Ca4FeAl5Si6O24(OH)2 (Pm); derived from displacements and Berry phases for the dielectric response (r2SCAN+U); mean wavenumber of the polar vibrational modes 118 cm^-1
GdCuO3 (R-3c); derived from displacements and Berry phases for the dielectric response (r2SCAN+U); mean wavenumber of the polar vibrational modes 97 cm^-1
Fe15O16 (P1); derived from displacements and Berry phases for the dielectric response (r2SCAN+U); mean wavenumber of the polar vibrational modes 221 cm^-1
tetragonal Ba2CoSi2O7; derived from displacements and Berry phases for the dielectric response (r2SCAN+U); mean wavenumber of the polar vibrational modes 166 cm^-1
double perovskite Gd2ZnTiO6; derived from displacements and Berry phases for the dielectric response (r2SCAN+U); mean wavenumber of the polar vibrational modes 203 cm^-1
YCrGeO5 (Pbam); derived from displacements and Berry phases for the dielectric response (r2SCAN+U); mean wavenumber of the polar vibrational modes 249 cm^-1
Gd3YO6 (Ia-3); derived from displacements and Berry phases for the dielectric response (r2SCAN); mean wavenumber of the polar vibrational modes 293 cm^-1
Zr15VO32 (P1); derived from displacements and Berry phases for the dielectric response (r2SCAN); mean wavenumber of the polar vibrational modes 292 cm^-1
NaGdTi2O6 (Pmn21); derived from displacements and Berry phases for the dielectric response (r2SCAN+U); mean wavenumber of the polar vibrational modes 160 cm^-1
Mg3MnTe4 (P-4m2); derived from displacements and Berry phases for the dielectric response (r2SCAN); mean wavenumber of the polar vibrational modes 222 cm^-1
FeGeSbO6 (P42nm); derived from displacements and Berry phases for the dielectric response (r2SCAN+U); mean wavenumber of the polar vibrational modes 326 cm^-1
Bi2CoMnO6 (C2/c); derived from displacements and Berry phases for the dielectric response (r2SCAN+U); mean wavenumber of the polar vibrational modes 97 cm^-1
CrVMoO7 (P-1); derived from displacements and Berry phases for the dielectric response (r2SCAN+U); mean wavenumber of the polar vibrational modes 287 cm^-1
ZrV3O9 (C2/c); derived from displacements and Berry phases for the dielectric response (r2SCAN+U); mean wavenumber of the polar vibrational modes 160 cm^-1
Fe3Al2Si3O12 (Ia-3d); derived from displacements and Berry phases for the dielectric response (r2SCAN+U); mean wavenumber of the polar vibrational modes 160 cm^-1
VO (Pmmn); derived from displacements and Berry phases for the dielectric response (r2SCAN+U); mean wavenumber of the polar vibrational modes 437 cm^-1
Na2FeAlSi4O12 (C2); derived from displacements and Berry phases for the dielectric response (r2SCAN+U); mean wavenumber of the polar vibrational modes 289 cm^-1
Gd2Sn2O7 (Fd-3m); derived from displacements and Berry phases for the dielectric response (r2SCAN); mean wavenumber of the polar vibrational modes 158 cm^-1
Ni2Mo3O8 (P63mc); derived from displacements and Berry phases for the dielectric response (r2SCAN+U); mean wavenumber of the polar vibrational modes 371 cm^-1
BaSrNiWO6 (F-43m); derived from displacements and Berry phases for the dielectric response (r2SCAN+U); mean wavenumber of the polar vibrational modes 145 cm^-1
Mg3NiO4 (Pm-3m); derived from displacements and Berry phases for the dielectric response (r2SCAN+U); mean wavenumber of the polar vibrational modes 403 cm^-1
Ca3NbO6 (Cmc21); derived from displacements and Berry phases for the dielectric response (r2SCAN); mean wavenumber of the polar vibrational modes 215 cm^-1
AlVO3 (R-3); derived from displacements and Berry phases for the dielectric response (r2SCAN+U); mean wavenumber of the polar vibrational modes 323 cm^-1
LiNbO3-type FeScO3 (R3c); derived from displacements and Berry phases for the dielectric response (r2SCAN+U); mean wavenumber of the polar vibrational modes 319 cm^-1